InGaAlN3 in P21, (001) facet, t_film = 14.6 Å
functional: SCAN
EA: 4.22 eV

SiO2, (0001)-cut slab, ≈7 Å thick, O → S substitution at the outermost O sites
functional: HSE06@PBE
EA: 3.78 eV

W2SSe3 in C2/m, 2D form, number of layers: 2
functional: HSE06@PBE
EA: 3.57 eV

HfO2, (100) film, about 10 Å thick, with Se for the outermost O
functional: DFT-PBEsol
EA: 4.81 eV

AgCuI2 in P3m1, (11-20) facet, t_film = 8.6 Å
functional: DFT-PBE
EA: 3.05 eV

Cd3S2Se in Imm2, (010) surface, 12.6 Å film
functional: optB86b-vdW
EA: 4.71 eV

Al2SiO5 in Cmcm, (001) facet, t_film = 4.5 Å
functional: DFT-PBEsol
EA: 2.44 eV

Mo2S3Se in Cm, sheet, 2 layers
functional: DFT (LDA)
remark: doubtful
EA: 4.86 eV

Cs2GeF6 in Fm-3m, (110) facet, t_film = 9.7 Å
functional: DFT-PBEsol
EA: 2.15 eV

Bi2Sb2Se3Te3, sheet
functional: DFT-PBEsol
remark: doubtful
EA: 4.81 eV

KI in Pm-3m, (110) surface, 6.1 Å film
functional: DFT (r2SCAN)
EA: 1.51 eV
measured: KI (Fm-3m): electron affinity = 1.1 eV

zinc-blende AlSb, (110) facet, t_film = 13.1 Å
functional: DFT (LDA)
EA: 4.43 eV
measured: electron affinity = 3.65 eV (single crystal, (110) face, photoelectric threshold minus gap)

LaGaO3, (100)-cut slab, ≈8 Å thick, O → S substitution at the outermost O sites
functional: DFT-PBEsol
EA: 4.74 eV

InGaPAs, (11-20)-cut slab, approximately 8 Å thick, indexed in the ordered unit cell, with Sb on the outermost As sites
functional: DFT-PBE
EA: 3.70 eV

Al2SeS in R3m, 2D form, number of layers: 3
functional: HSE03
remark: doubtful
EA: 3.94 eV

HfZrS4 in P2/m, 2D form, number of layers: 2
functional: PBE+D3(BJ)
EA: 5.33 eV

Zn4SSe3 in R3m, (11-20) facet, t_film = 9.8 Å
functional: DFT-PBEsol
EA: 3.82 eV

PbSnO2 in P21/m, 2D form, 1 layer thick
functional: r2SCAN+rVV10
EA: 2.00 eV

PbSnS2 in Pmc21, (110) facet, t_film = 11.9 Å
functional: DFT-PBE
EA: 3.56 eV

antifluorite Li2Se in Fm-3m, (111) facet, t_film = 3.4 Å
functional: PBEsol+D3(BJ)
EA: 0.97 eV

wurtzite InN in P63mc, (10-10) surface, 15.5 Å film
functional: hybrid DFT (HSE06)
EA: 4.95 eV
measured: InN (P63mc): electron affinity = 5.8 eV (approximate)

Mg4TeSe3 in R3m, (11-20) surface, 8.7 Å film
functional: SCAN
EA: 3.25 eV

bronze-phase TiO2, (110) facet, t_film = 7.1 Å
functional: DFT-PBE
EA: 4.38 eV
measured: TiO2 (phase not stated): electron affinity = 4.8 eV (single crystal, (110) face, derived from measured work function minus bulk Fermi level depth, UPS and conductivity)

PbZrBr6 in P312, 2D form, number of layers: 3
functional: DFT (LDA)
EA: 4.54 eV

BiS2 in C2/m, (001) surface, 13.2 Å film
functional: DFT (r2SCAN)
EA: 3.71 eV

4H-SiC, (10-10) facet, d_slab = 8.0 Å, hydrogen termination
functional: DFT (LDA)
EA: 2.19 eV

As2Se3 in P21/c, 2D form, number of layers: 3
functional: DFT (r2SCAN)
EA: 3.99 eV

LaYO3 in P3m1, (11-20) facet, t_film = 5.7 Å
functional: PBE0@PBE
EA: 0.86 eV

AuLiTe4 in P2/c, (010) facet, t_film = 8.8 Å
functional: PBE+D3(BJ)
EA: 3.58 eV

TiSn2S6 in C2/m, 2D form, 1 layer thick
functional: PBE+D3(BJ)
EA: 5.79 eV

CdHgZnTe3 in P3m1, (11-20) facet, t_film = 6.7 Å
functional: PBE+D3(BJ)
EA: 3.53 eV

ZnS, (10-10)-cut slab, ≈13 Å thick, S → Te substitution at the outermost S sites
functional: DFT (r2SCAN)
EA: 3.50 eV